Simulation summary

At the PBE0-D3(BJ)//ωB97X-D3(BJ) level, the gas-phase dissociative electron attachment e⁻ + Ti(NH2)(NMe2) → Ti(NMe2) + NH2⁻ (remark: not checked against measurements; a structure keeps a stray imaginary mode; a ground state's spin is unsure) shows a thermodynamic energy threshold E_thr at 0 K of 3.43 eV. According to ωB97X-D3(BJ), the transition state of the gas-phase ligand exchange Pt(CH3)3Cp + SiH2Cl2 → Pt(CH3)2CpCl + SiH2ClCH3 (S = 0 pathway) has a length of the developing silicon–carbon bond of 1.89 Å and a MBO of the forming Si–C bond of 1.01. According to PBE0-D3(BJ)//ωB97X-D3(BJ), the reactant complex of the gas-phase protolysis Al(CH3CH(CH3)O)(CH3)2 + N2H4 → Al(NH2NH)(CH3)2 + CH3CH(CH3)OH (spin multiplicity 1) (remark: not checked against measurements) has a H − H(separated reactants) at 298 K of -109.6 kJ mol⁻¹. According to HISS + transition-state theory with a kT/h prefactor, oxygen vacancy near the Al₂O₃/Al₀.₂₅Ga₀.₇₅N(0001) interface (0.8 Å into the amorphous Al2O3 from interface 1, the Ga face, (0001), of Al0.25Ga0.75N against Al2O3, total charge +1, reaction: H in the O vacancy → the vacancy + H on a nearby anion) (remark: one path at one site in one model; not checked against measurements) has a log10 of the zero-point-energy-corrected forward reaction frequency in Hz (s⁻¹) at 125 °C of -14.5, a log10 of the zero-point-energy-corrected forward reaction frequency in Hz (s⁻¹) at 400 °C of -3.0, a log10 k_−1 (k_−1 in s⁻¹, reverse step, ZPE-corrected) at 125 °C of 5.5 and a log10 k_−1 (k_−1 in s⁻¹, reverse step, ZPE-corrected) at 400 °C of 8.7. According to HSE06 on r2SCAN geometries, a Ga atom (bonded to 5 O; 3.89 Å from the defect) at an O vacancy holding two H (charge 0; as two H on metals; the missing O was bonded to 3 In and 1 Zn; nearest metals Zn at 1.9 Å, In at 2.2 Å, In at 2.2 Å, In at 2.3 Å and Zn at 3.0 Å) in amorphous InGaZnO4 (remark: such values missed their lab check; a learned potential made the glass) has a ⁷¹Ga quadrupolar coupling constant C_Q of -9.5 MHz. At the r2SCAN+rVV10 level, one Kr atom in Si₂N₂O in the amorphous state (at the bottleneck of one cell, ring of 6 Si, 2 N and 4 O atoms, centered 1.98 Å from the nearest atom of the unperturbed glass, shortest contact Kr–N 2.44 Å) (remark: a learned potential made the glass) shows a jump length across the barrier of 5.6 Å, a max net atomic shift over the hop (glass atoms only) of 0.3 Å, a barrier height of that single hop above the higher of its two minima, at coarser numerical settings of 2.22 eV and an energy barrier for that single jump from its lower-energy side at coarser settings of 5.37 eV. According to ωB97M-V/C-PCM//B3LYP-D4, aqueous Si-Sn scission with HF as the etching species (SiH₃-SnH₃ cluster for SiGeSn) (3 additional explicit water molecules, 1 M etchant, associative mechanism) (remark: this method missed its lab check; rough, as its top isn't a saddle) has a Gibbs energy of activation at 25 °C taken as the largest increase from the reactants or any preceding minimum of 89.5 kJ mol⁻¹ and a per-bond log10 TST rate (rate in s⁻¹) for 1 M etchant at T = 25 °C of -2.9. At the rev-vdW-DF2 level, the band of the symmetric Si-H stretch of SiH3 bonded to Si (one mode per cell) at the reacting site after the step SiH4(g) → SiH3* + H* (at the two atoms of one dimer (bare Si and bare Si)) on (2×1) reconstruction of clean Si(001) (2.4 nm² per periodic cell) (remark: not checked against measurements; the product may have lower forms) shows an IR intensity per cell with the field normal to the surface of 13 km/mol.